Computed values

a triclinic Hf₃SnO₈(1-12) slab in P-1, #2 was studied in r²SCAN, where its surface energy per unit area equals 1.3 J m-2.

a monoclinic Y₂Zr₃Si₄(11-3) slab in P2₁/c, #14 was studied in r²SCAN, where its surface energy per unit area equals 1.7 J m-2.

Within r²SCAN, a cubic Ca₃Ni₄Si₄(321) slab in I-43m, #217 (no spin) is found to have a surface energy per unit area of 1.4 J m-2.

Within r²SCAN, an orthorhombic Pd₇Se₄(221) slab in P2₁2₁2, #18 is found to have a surface energy per unit area of 0.9 J m-2.